Calculated properties

formula  case  method  remark  result
H₂O + Ge(SiH₃)₃(OSiH₃) reaction yielding Ge(OH)(SiH₃)₂(OSiH₃) + SiH₄ in water  undissociated solutes at 1 mol L⁻¹ in pure water, no explicit solvent molecules  ωB97M-V/SMD//B3LYP-D4  checked against only a few measurements  reaction Gibbs energy ΔrG at 25 °C -24.8 kJ mol⁻¹; electronic energy difference ΔEel (products minus reactants) -7.3 kJ mol⁻¹
the aqueous reaction H2O2 + Si(OH)3(OSi(OH)3) → Si(OH)3(OOH) + Si(OH)4  undissociated molecules at 1 mol/L in pure water, no explicit solvent  PBE0-D3(BJ)/SMD//B3LYP-D4  checked against only a few measurements  reaction Gibbs energy ΔrG at 25 °C 25.3 kJ mol⁻¹
CH₃C(O)OOH + Si₂H₆ reaction yielding CH₃COOH + SiH₃(OSiH₃) in water  undissociated solutes at 1 mol L⁻¹ in pure water, no explicit solvent molecules  DLPNO-CCSD(T)/CBS//B3LYP-D4 plus ωB97M-V/SMD solvation  checked against only a few measurements  reaction Gibbs energy ΔrG at 25 °C -512.7 kJ mol⁻¹
SiF₂(NH₂)(NHSiH₃) + H₂O reaction yielding SiH₃(NH₂) + SiF₂(OH)(NH₂) in water  undissociated solutes at 1 mol L⁻¹ in pure water, no explicit solvent molecules  DLPNO-CCSD(T)/CBS//B3LYP-D4 plus ωB97M-V/SMD solvation  checked against only a few measurements  reaction Gibbs energy ΔrG at 25 °C -31.8 kJ mol⁻¹